r²SCAN+rVV10 gives a neutral C atom on Si's site in clean Si(001)-2×1, strained by +3.0% in its plane (periodic cell with a 2.51 nm² cross section) (remark: a bare dimer is flat rather than buckled in some state; on this stretched face a flat dimer may be lower) a mean length of the C atom's bonds to the host (in the sixth atomic layer) of 2.03 Å and a mean length of the C atom's bonds to the host (in the ninth atomic layer) of 2.04 Å.